| Compound | Symmetry | Case | Functional | Remark | Result |
|---|---|---|---|---|---|
| Pt2Al | Fm-3m | - | LDA | - | DOS within ~0.2 eV of EF 0.317 states/eV per atom; average electron speed at the Fermi level 9.821 10⁵ m/s |
| LaSc2Ga3 | P4/mmm | - | HSE06 | - | DOS within ~0.2 eV of EF 0.365 states/eV per atom; G_VRH 41.93 GPa; modulus of elasticity (Hill average) 105.2 GPa; elastic modulus C11 97.03 GPa; elastic modulus C12 60.73 GPa; elastic modulus C13 53.87 GPa |
| TaN | Pm-3m | - | r2SCAN | - | DOS within ~0.2 eV of EF 0.693 states/eV per atom; intraband plasma frequency ωp (isotropic average) 4.870 eV; direction-averaged ρλ 8.441 10⁻¹⁶ Ω m² |
| ZnMoPt6 | P4/mmm | on the lattice of MgMoPt6 | r2SCAN | - | DOS within ~0.2 eV of EF 0.653 states/eV per atom |
| HfNb2Si2C5 | R3m | - | r2SCAN+SOC | doubtful: the average over energy may be far from the value at the Fermi level itself, and can even change the other way | DOS within ~0.2 eV of EF 0.346 states/eV per atom |
| ZnSiBi2 | I-42d | - | PBEsol | - | DOS within ~0.2 eV of EF 0.059 states/eV per atom |
| ordered PbSi0.5Ge1.5 | Cm | at 4 gigapascals | r2SCAN+SOC | - | DOS within ~0.2 eV of EF 0.058 states/eV per atom |
| BaPtBiO6 | P312 | - | PBEsol | - | DOS within ~0.2 eV of EF 0.830 states/eV per atom |